Computed values

compound  symmetry  case  theory  remark  result
TlScF$_4$  P4/mmm, tetragonal  -  LDA  doubtful: the cell is unstable against strain in DFT  elastic tensor component C$_{11}$ 194.8 GPa; elastic tensor component C$_{12}$ 13.32 GPa; elastic tensor component C$_{13}$ 17.60 GPa; elastic tensor component C$_{33}$ 98.66 GPa; elastic tensor component C$_{44}$ -44.72 GPa
Ge$_4$SSe$_2$Te  Pm, monoclinic  under uniaxial strain of +4.5% in the [010] direction  GW (G₀W₀@PBE)  -  computed lowest direct bandgap 0.745 eV
Nb$_3$MoSe$_8$  Pmm2, orthorhombic  -1.5% equibiaxial strain in (010)  rev-vdW-DF2  -  maximum first-shell Mo–neighbour separation r$_{max}$ 2.557 Å; out-of-plane strain normal to (010) 1.185 %
Cd$_2$SSe  P$\bar{4}$m2, tetragonal  +1.5% equibiaxial strain in (001)  PBEsol  -  E$_{strain}$ 1.452 meV per atom; average in-plane stress (tensile positive) 0.662 GPa
Ti$_3$SiO$_8$  C2/m, monoclinic  with the lattice vectors of Sn$_3$SiO$_8$  mBJ  -  harmonic average of the effective mass of holes over crystal directions 2.541 m₀
Na$_5$LiS$_6$  Amm2, orthorhombic  -  PBE  -  lowest zone-center optical phonon frequency (negative if imaginary) -64.70 cm^-1; average electronic part of the relative permittivity 3.816; static refractive index n(0) averaged over directions 1.953
Nb₃ReS₄Se₄  P3m1, #156  biaxially strained by +1% in the (0001) plane  rev-vdW-DF2  -  electronic DOS in a window of about ±0.4 eV centered on the Fermi energy 0.663 states/eV per atom
Ge$_5$Si$_3$  Pmm2, orthorhombic  under uniaxial strain of +1.5% in the [100] direction  HSE06@PBE  -  computed band-gap energy 0.9 eV
W$_2$Se$_3$Te  -  2D sheet  HSE06  -  computed lowest direct bandgap 1.911 eV
BaCuHfO$_4$  I4mm, tetragonal  -  LDA  -  computed band-gap energy 0.0 eV
HfTiVN$_3$  P3m1, trigonal  -0.8% equibiaxial strain in (10$\bar{1}$0)  r2SCAN  -  V/N 10 Å3/atom
cubic perovskite BaTiO$_3$  -  +2.4% (111) biaxial strain, out-of-plane dimension fixed  PBE+U  -  E$_{strain}$ 17.19 meV per atom; average in-plane stress (tensile positive) 8.493 GPa